Computed values

At the r2SCAN meta-GGA level, the complex formed by a substitutional carbon atom and a substitutional gold atom in Si (M_tot = 0 μ_B at q = +1, M_tot = 1 μ_B at q = 0) (remark: such values missed their lab check) shows an emission bandwidth at 0 K for electron capture by a center of charge +1 of 0.05 eV.

At the ωB97M-V/SMD//B3LYP-D4 with 12 explicit outer waters level, [RuO4] (solvent: water) (tetrahedral coordination, spin singlet) shows a ⟨Σq_IAO⟩ of the outer waters of 0.02 e.

According to optB88-vdW//r2SCAN+rVV10, the reaction HfCl4 → HfCl3* + Cl* (with one of the surface's OH pulled off it and onto the Hf) on Cu2O(100) with 5.6 bridging OH per nm² (a model of copper's native oxide) (1.43 nm² cell) (remark: not checked against measurements) has a reaction energy from the separated reactants to the adsorbed products of -1.74 eV.

At the ωB97M-V/SMD//B3LYP-D4 level, the aqueous cleavage of the Si-O bond of Si(CH3)2-O in the ring Si(CH3)2O(SiH2O)2 (a cluster model of a low-k organosilicate) by water (alt. to lowest path found, associative mechanism, pure H₂O, 3 additional explicit H₂O) (remark: this method missed its lab check) shows an overall free-energy barrier ΔG‡ (25 °C, largest climb from the reactants or any earlier minimum) of 132.5 kJ/mol.

At the CCSD(T)//ωB97X-D3(BJ) level, the gas-phase dissociative electron attachment e⁻ + B(OiPr)2 → B(OiPr) + OiPr⁻ (remark: not checked against measurements) shows a minimum energy thermochemically required for the reaction at 0 K of 1.83 eV.

According to binary-encounter-Bethe (BEB) theory on Hartree-Fock orbitals with an ωB97M-V threshold, gaseous Rh(OMe)2 (name: dimethoxorhodium) (remark: not checked against measurements; Hartree-Fock's electronic state may differ from DFT's) has a total electron-impact ionization cross section Q_ion(70 eV) of 12.7 Å², a total electron-impact ionization cross section Q_ion(100 eV) of 12.9 Å², a total electron-impact ionization cross section Q_ion(200 eV) of 10.9 Å², a total electron-impact ionization cross section Q_ion(500 eV) of 6.75 Å² and a total electron-impact ionization cross section Q_ion(1000 eV) of 4.18 Å².

According to r2SCAN+rVV10, a β-Ga2O3(010) slab in vacuum (10 cation layers, bulk space group C2/m) (indexed with a = 12.2 Å, b = 3.0 Å, c = 5.8 Å, coverage of 4 H2O per 69 Å² on each surface) (remark: not checked against measurements) has a layer-averaged cation Bader charge (cation layer 1 from the surface, mean of top and bottom) of 1.93 e, a layer-averaged cation Bader charge (cation layer 2 from the surface, mean of top and bottom) of 1.96 e, a layer-averaged cation Bader charge (cation layer 3 from the surface, mean of top and bottom) of 1.96 e, a layer-averaged cation Bader charge (cation layer 4 from the surface, mean of top and bottom) of 1.95 e and a layer-averaged cation Bader charge (cation layer 5 from the surface, mean of top and bottom) of 1.95 e.

According to transition-state theory on rev-vdW-DF2//r2SCAN+rVV10, the reaction H2 → H* + H* on Ru(0001) at full monolayer H* coverage on fcc sites (cell footprint 1.01 nm², gas pressure set to 10 Pa) (remark: r2SCAN+rVV10 missed its lab check on barriers) has an Arrhenius activation energy for reaction from the adsorbed state (250 °C) of 0.77 eV, a log10 of the rate constant from the adsorbed state in s⁻¹ at 250 °C of 1.7 and a log10 of the reaction probability per surface collision at 250 °C of -10.1.

At the harmonic transition-state theory on rev-vdW-DF2 level, the reaction W((CH3)3CN)2(N(CH3)2)* → W((CH3)3CN)(N(CH3)2)* + (CH3)3CN* on W(110) (remark: this method missed its lab check on barriers) shows a log10 of the rate constant of the forward reaction in s⁻¹ at 200 °C of 2.3, a log10 of the rate constant of the forward reaction in s⁻¹ at 300 °C of 4.1, a log10 of the rate constant of the forward reaction in s⁻¹ at 400 °C of 5.3 and a log10 of the reverse rate constant in s⁻¹ at 300 °C, per site at unit coverages of -7.3.

At the HSE06 on r2SCAN geometries level, an In atom (bonded to 6 O; 3.77 Å from the defect) (the lower in coupling of 2 such) at an O vacancy (charge +2; the missing O was bonded to 2 In, 1 Ga and 1 Zn; nearest metals Ga at 2.3 Å, In at 2.3 Å, In at 2.5 Å, Zn at 2.7 Å and In at 3.6 Å) in amorphous In-Ga-Zn oxide (In:Ga:Zn = 4:1:1) (remark: such values missed their lab check, which had only other elements; a learned potential made the glass; includes a lasting rearrangement of the glass) shows an indium-115 quadrupolar coupling C_Q of -123 MHz.

At the B3LYP-D4/C-PCM level, the second intermediate state on the reaction path for Zr–O bond rupture by H2SO4 in water-solvated Zr(OH)3-OZr(OH)3 (cluster model for ZrO2) (3 further explicit waters, etchant at 1 mol/L, its parts already together, a path on which the metal first binds the new group; at this point: with the bond whole and a new group other than water on the metal) shows an internuclear distance of the scissile Zr–O bond to the leaving group of 2.517 Å.

At the CCSD(T)//PBE0-D3(BJ) level, the gas-phase reaction Ru(C2Me2)(CO)4 → Ru(CO)4 + butyne (C2Me2: 2-butyne, butyne: 2-butyne) shows a bond dissociation enthalpy at 298 K of 111.4 kJ/mol.